monoclinic Nb2Se5 (C2/m)
functional: SCAN+rVV10
remark: doubtful: it includes the strain energy of another functional's geometry
E_form: -0.48 eV atom⁻¹

monoclinic Cu3AsSSe3 (Cm)
functional: PBEsol
calculated energy gap: 0.00 eV

cubic Lu2Si2O7 (Fd-3m)
functional: r²SCAN
hole effective mass (harmonic mean over directions): 1.344 m₀

UAl3 (Pm-3m), +2.25% uniaxial strain along [001]
functional: HSE06
remark: not the ground state; doubtful
lowest optical phonon frequency at Γ (imaginary shown as negative): 151.5 1/cm

FeAl4 (I4/m)
functional: HSE12s
average volume per atom: 13.8 Å^3/atom

triclinic C18H10Te4 (P-1)
functional: rVV10
average volume per atom: 12.9 Å^3/atom

hexagonal SnSSe (P63mc), (0001)-plane biaxial strain: +1%
functional: PET-OMat-S+D3(BJ) (machine-learned potential)
lowest optical phonon frequency at Γ (imaginary shown as negative): 26.10 1/cm

tetragonal Ca2NiN2 (I4/mmm)
functional: HSE06
calculated energy gap: 2.47 eV

tetragonal Fe2CdSi (P4/mmm)
functional: MACE-MPA-0 (machine-learned potential)
average volume per atom: 13.8 Å^3/atom

ilmenite-type ZnSnO3, P = 10 GPa
functional: rigid-ion Morse (force field)
average volume per atom: 10.6 Å^3/atom

Ca2SOCl2 (C2)
functional: PBEsol+D3
me*: 0.76 m₀

monoclinic Si2HCl5 (P21/c)
functional: r²SCAN
remark: doubtful: it includes the strain energy of another functional's geometry
E_form: -1.10 eV atom⁻¹

trigonal YTiTaO6 (P-31c)
functional: r²SCAN
E_form: -3.50 eV atom⁻¹

tetragonal NaCaIrH6 (P4/nmm)
functional: PBEsol
me*: 0.52 m₀

rhombohedral TaW2N3 (R32)
functional: HSE06
elastic stiffness constant C33: 786.2 GPa
elastic stiffness constant C44: 172.2 GPa
Voigt-Reuss-Hill Poisson ratio ν_VRH: 0.279
longitudinal acoustic velocity (polycrystalline average): 6.532 km/s
shear sound speed (polycrystalline): 3.614 km/s
Debye temperature from elastic wave velocities: 552.1 K

triclinic C18H12N4 (P-1)
functional: RS-DDH
calculated smallest valence-to-conduction band gap at the same k-point: 2.996 eV

Ir12Co2Ni (I4/m)
functional: PET-OMat-S (machine-learned potential)
lowest optical phonon frequency at Γ (imaginary shown as negative): 109.3 1/cm

Ti3Pt2NiSi3 (P3m1), +2% uniaxial strain along [11-20]
functional: AK13
hole effective mass (harmonic mean over directions): 0.966 m₀

monoclinic Pd2PtCd2Se8 (C2/m)
functional: r²SCAN
DOS near EF (about ±0.4 eV): 0.265 states/eV per atom

tetragonal LaMnAl6 (P4/mmm)
functional: LDA
magnetic moment per atom: 0.26 μB/atom

rhombohedral Bi2Se2Te (R3m), (0001)-plane biaxial strain: +2%
functional: r²SCAN+D3(BJ)
E(ε) − E(0): 5.994 meV atom⁻¹
avg. in-plane stress (+ = tension): 1.540 GPa

tetragonal Ag5Cu3 (I4mm)
functional: EAM (force field)
Voigt–Reuss–Hill shear modulus: 33.22 GPa
Hill-averaged Young's modulus: 90.93 GPa
elastic stiffness constant C11: 144.1 GPa
elastic stiffness constant C12: 99.42 GPa
elastic stiffness constant C13: 105.9 GPa
elastic stiffness constant C33: 129.6 GPa

tetragonal Ba2BiH (P4/nmm)
functional: vdW-DF3-opt2
bulk modulus K: 31 GPa

orthorhombic CdMn2O4 (Imma)
functional: r²SCAN+rVV10
magnetic moment per atom: 0.29 μB/atom